According to DFT-r2SCAN, Nb2FeCa3O9 (space group P-3m1) (at 12 gigapascals) (remark: doubtful) has an average volume per atom of 12 Å³/atom.

At the DFT-PBEsol level, FeRh5 (space group P4/mmm) (at 10 gigapascals) (remark: not the ground state) shows an average volume per atom of 13 Å³/atom.